At the r2SCAN level, Hf3InF15 (No. 167) shows a bulk modulus B0 of 105 GPa.

At the r2SCAN level, Zn3Rh2Ni2 (No. 12) shows a bulk modulus B0 of 185 GPa.